LDA predicts that a neutral nitrogen self-interstitial in SiGe2N4 (space group I-42d) (simulation box of 28 atoms) has a total magnetic moment per cell of 1 Bohr magnetons and a largest single-site spin moment (m_max) of 0.417 Bohr magnetons.
r2SCAN+D3(BJ) predicts that Si substituting for Al (site 2 of 2) in Ga6Al2TeSe7 (space group P3m1) (16.7% Si) (remark: doubtful: the moment doesn't fit the electron count, so bands are partly filled on this k-mesh) has a total magnetic moment per cell of 0.533 Bohr magnetons and a largest single-site spin moment (m_max) of 0.087 Bohr magnetons.